Calculated properties

hybrid DFT (HSE06) gives CaAg2In (Fm-3m) a frequency of the lowest Γ-point optical mode (negative values denote imaginary frequencies) of 66.18 cm-1.
DFT-LDA predicts that Pd2AuIn4 (C2/m) (+4.5% shear strain between [010] and [001]) has a DOS within ~0.2 eV of EF of 0.400 states/eV per atom.
rev-vdW-DF2 gives Au2Al (#189) a formation enthalpy of -0.3 eV per atom. In the lab, Au2Al (γ) shows a formation enthalpy of -104.7 kJ/mol, or -0.3617 eV/atom.
MACE-MPA-0 (machine-learned potential) predicts that FeCo3B2 (#42) has a K0 of 235 GPa.